Computed values

r2SCAN+rVV10 predicts that the neutral v$_{\mathrm{Sn}}$ defect in MnSnSe$_4$ (C2/m) (36-atom cell) has a mean outward shift of the defect site's first shell of neighbours of -0.162 Å and a largest shift of a host atom of 0.321 Å.